Simulation summary

Ba-Mg-Ni-Ga compound BaMg2NiGa [#123]; r²SCAN; dip position in the reflection spectrum 720 nm; R_min at the reflectivity dip 42 %
Ca-In compound Ca3In11 [#71]; r²SCAN; dip position in the reflection spectrum 740 nm; R_min at the reflectivity dip 67 %